Calculated properties

| Formula | Symmetry | Functional | Result |
|---|---|---|---|
| Fe2O7Rb8 | P2_1/c | r2SCAN+U shifted to the HSE06 gap | refractive index extrapolated to infinite wavelength 1.75; electronic contribution to the dielectric constant 3.07; n at 589 nm 1.81; double refraction at long wavelengths 0.022; double refraction for 589 nm light 0.029; Abbe number 18 |
| MnTaVO6 | P-31c | r2SCAN+U shifted to the HSE06 gap | refractive index extrapolated to infinite wavelength 2.63; electronic contribution to the dielectric constant 6.92; n at 589 nm 3.57; double refraction at long wavelengths 0.171; double refraction for 589 nm light 0.104; optical absorption edge at 1 μm⁻¹ (direct transitions only) 2.08 eV |